Computed values

Compound & Theory & Remark & Result \\
\hline
amorphous Ge44Te24Se18S14 & r²SCAN with HSE06's shift & a learned potential made the glass; this method failed a lab check: Tauc gap, between like materials & computed Tauc gap 0.797 eV \\
a-Zr$_{0.56}$Y$_{0.44}$O$_x$N$_y$ (N/(N+O) = 0.48) & r²SCAN+rVV10 & a learned potential made the glass & density 5.358 g/cm³; Young's modulus 129 GPa; mean coordination of the cations 5.76; mean bond length 2.232 Å; formation energy -2.71 eV/atom \\
a-Nb$_{0.58}$Ti$_{0.27}$Ga$_{0.15}$O$_{2.215}$ & r²SCAN+rVV10 & a learned potential made the glass & density 4.357 g/cm³; Young's modulus 80.3 GPa; mean coordination of the cations 5.39; mean bond length 1.941 Å; formation energy -2.84 eV/atom \\
a-Ti$_{0.42}$Te$_{0.58}$O$_2$ & r2SCAN & a learned potential made the glass & static dielectric constant 23.1 \\
amorphous C69B14Si10O7 at 2.525 g/cm³ & r²SCAN+rVV10 & a learned potential made the glass & Young's modulus 262 GPa; mean coordination 3.29; mean bond length 1.568 Å; formation energy 0.148 eV/atom; pressure 2.6 GPa \\
a-Zn$_{0.53}$Sn$_{0.25}$Ga$_{0.15}$In$_{0.07}$O$_{1.36}$ & r2SCAN & a learned potential made the glass & static dielectric constant 14.7 \\
a-As$_{46}$Ga$_9$S$_{37.4}$Se$_{7.7}$ & a learned potential & - & density 3.709 g/cm³; number density 38.01 atoms/nm³; mean coordination 2.683 \\
a-Hf$_{0.89}$Al$_{0.11}$O$_x$N$_y$ (N/(N+O) = 0.07) & r²SCAN+rVV10 & a learned potential made the glass & density 9.109 g/cm³; Young's modulus 156 GPa; mean coordination of the cations 6.19; mean bond length 2.085 Å; formation energy -3.53 eV/atom \\